r²SCAN run on V4Al2CN (P-3m1), neutral N vacancy, N-rich finished: formation energy E_f = 2.82 eV
r2SCAN+rVV10 run on antifluorite Rh₂As(210) finished: workfunction = 4.92 eV
r²SCAN run on LuCu₃O₆ (C2/m) finished: ρ_calc = 6.87 g/cm³, energy relative to competing phases = 67 meV/atom, atomisation energy per atom = 4.72 eV atom⁻¹
r²SCAN run on BaBe₂WN₄(10-10) (P31c) finished: E_surf = 0.90 J/m²
r2SCAN+U+rVV10 run on nickel nitrate(110) (Pa-3) finished: E_surf = 0.52 J/m²
HSE06 run on CaGe₂O₅ (P-1) finished: calculated VBM–CBM gap = 5.28 eV
r2SCAN+rVV10 run on Zr5InB8Bi (P3m1) finished: enthalpy of formation = -0.90 eV atom⁻¹
r²SCAN run on Mo₃Si₄ (I4/mmm) finished: vF (rms) = 3.52 10⁵ m/s, ωp,a = 2.33 eV, ωp,b = 2.33 eV, c-axis plasma frequency = 2.37 eV